Computed values

We ran DFT (PBEsol) on Ag6Au2Mn (001) (space group C2/m, monoclinic) (12.1 Å thin film) and found that its density of electronic states g(E) within roughly 0.2 eV on either side of the Fermi level is 0.373 states/eV per atom, its near-EF spin polarization is -15.69 % and its maximum site-projected spin moment is 4.112 Bohr magnetons. When Ba3Ge4Pd2 (110) (space group C2/m, monoclinic) (7.9 Å thin film) is calculated with HSE06 hybrid DFT, the density of electronic states g(E) within roughly 0.2 eV on either side of the Fermi level is 0.479 states/eV per atom. We ran DFT-LDA on Pt8Ta (001) (space group I4/mmm, tetragonal) (5.9 Å thin film) and found that its density of electronic states g(E) within roughly 0.2 eV on either side of the Fermi level is 0.962 states/eV per atom. We ran HSE12 on the (110) surface of Pd2NiAu (space group P4/mmm) (3.9 Å film) (remark: doubtful: the cells may be in different spin or electronic states, so their differences needn't come from the stated change) and found that its density of electronic states g(E) within roughly 0.2 eV on either side of the Fermi level is 0.265 states/eV per atom and its near-EF spin polarization is -3.07 %. We ran optB88-vdW on LaMgPd2 (11-20) (space group R-3m, rhombohedral) (9.0 Å thin film) and found that its density of electronic states g(E) within roughly 0.2 eV on either side of the Fermi level is 0.608 states/eV per atom. We ran HSEsol on BaGa2Ge2 (010) (space group Cmcm, orthorhombic) (10.7 Å thin film) and found that its density of electronic states g(E) within roughly 0.2 eV on either side of the Fermi level is 0.284 states/eV per atom. When a film, in (001) orientation, of Ba4InO (thickness ≈ 9 Å, indices referred to the ordered cell) is calculated with DFT (PBEsol), the density of electronic states g(E) within roughly 0.2 eV on either side of the Fermi level is 1.225 states/eV per atom. When the (010) surface of ScAu5 (space group C2/m) (8.1 Å film) is calculated with HSE12, the density of electronic states g(E) within roughly 0.2 eV on either side of the Fermi level is 0.318 states/eV per atom. When CuMg2Ni (110) (space group Fm-3m, cubic) (4.3 Å thin film) is calculated with r²SCAN+rVV10, the density of electronic states g(E) within roughly 0.2 eV on either side of the Fermi level is 0.542 states/eV per atom. When Cu2IrNi (110) (space group P4mm, tetragonal) (9.2 Å thin film) is calculated with r2SCAN meta-GGA, the density of electronic states g(E) within roughly 0.2 eV on either side of the Fermi level is 1.187 states/eV per atom. We ran r2SCAN meta-GGA on Fe4NiPd3 (010) (space group C2/m, monoclinic) (5.4 Å thin film) and found that its density of electronic states g(E) within roughly 0.2 eV on either side of the Fermi level is 0.742 states/eV per atom, its near-EF spin polarization is -60.46 % and its maximum site-projected spin moment is 3.349 Bohr magnetons. We ran DFT (PBEsol) on a film, in (0001) orientation, of Au3Mn (thickness ~9 Å, Pt replacing the outermost Au atoms) (remark: doubtful) and found that its density of electronic states g(E) within roughly 0.2 eV on either side of the Fermi level is 0.403 states/eV per atom and its near-EF spin polarization is 12.53 %. We ran HSE06 hybrid DFT on the (100) surface of Ni4Cu3Al (space group I4/mmm) (9.0 Å film) and found that its density of electronic states g(E) within roughly 0.2 eV on either side of the Fermi level is 0.343 states/eV per atom. When Ag2AuIn2Pd2 (100) (space group C2/m, monoclinic) (4.6 Å thin film) is calculated with optPBE-vdW (remark: doubtful), the density of electronic states g(E) within roughly 0.2 eV on either side of the Fermi level is 0.421 states/eV per atom. We ran HSE06 hybrid DFT on Mo5Ta (space group P-3m1, trigonal) and found that its density of electronic states g(E) within roughly 0.2 eV on either side of the Fermi level is 0.423 states/eV per atom. When CeGe2Rh2 (100) (space group I4/mmm, tetragonal) (6.2 Å thin film) is calculated with HSE06 hybrid DFT, the density of electronic states g(E) within roughly 0.2 eV on either side of the Fermi level is 0.425 states/eV per atom, the near-EF spin polarization is -5.60 % and the maximum site-projected spin moment is 1.055 Bohr magnetons. We ran HSE06 hybrid DFT on InNi4Sn6 (001) (space group I-42m, tetragonal) (4.7 Å thin film) and found that its density of electronic states g(E) within roughly 0.2 eV on either side of the Fermi level is 0.380 states/eV per atom. We ran DFT-LDA on a film, in (010) orientation, of MgNi5 (thickness ~11 Å, Au replacing the outermost Ni atoms) and found that its density of electronic states g(E) within roughly 0.2 eV on either side of the Fermi level is 1.007 states/eV per atom, its near-EF spin polarization is -47.92 % and its maximum site-projected spin moment is 0.418 Bohr magnetons. When CoMn2Ni (100) (space group I-4m2, tetragonal) (3.5 Å thin film) is calculated with HSE06 hybrid DFT, the density of electronic states g(E) within roughly 0.2 eV on either side of the Fermi level is 0.247 states/eV per atom, the near-EF spin polarization is -11.60 % and the maximum site-projected spin moment is 4.233 Bohr magnetons. We ran vdW-DF2 on a film, in (100) orientation, of Pd2V (thickness ~12 Å, Pt replacing the outermost Pd atoms) and found that its density of electronic states g(E) within roughly 0.2 eV on either side of the Fermi level is 0.985 states/eV per atom. When the (110) surface of MgYPd2 (space group P4/mmm) (4.8 Å film) is calculated with r²SCAN+D3(BJ), the density of electronic states g(E) within roughly 0.2 eV on either side of the Fermi level is 0.547 states/eV per atom. We ran DFT-LDA on Al2NY6 (111) (space group Fm-3m, cubic) (21.9 Å thin film) and found that its density of electronic states g(E) within roughly 0.2 eV on either side of the Fermi level is 0.865 states/eV per atom. We ran HSE12 on AlCuNbNi (110) (space group F-43m, cubic) (6.3 Å thin film) and found that its density of electronic states g(E) within roughly 0.2 eV on either side of the Fermi level is 0.336 states/eV per atom. When AgHfSc (010) (space group Pnma, orthorhombic) (9.5 Å thin film) is calculated with DFT (PBEsol), the density of electronic states g(E) within roughly 0.2 eV on either side of the Fermi level is 1.104 states/eV per atom.